DFT-LDA gives Ca$_{2}$LaC$_{2}$ in No. 166 (remark: doubtful: it includes the strain energy of another functional's geometry) a formation energy of 0.5 eV per atom.

r2SCAN meta-GGA gives Ba$_{4}$PBiO in No. 107 a formation energy of -1.7 eV per atom.